Computed values

compound  system  method  length of the new C-F bond in the product [Å]  length of the new Si-F bond in the product [Å]
H/Si(100)-(2×1) with H-Si-Si-H dimers  etch step (*Si)2(*SiH)CH + F2(g) → (*Si)(*SiH)CHF + *SiF (F2 breaking the C-Si back bond; C in place of the reacting Si atom), simulation box with 1.18 nm² in-plane area  r²SCAN+rVV10  1.39  1.62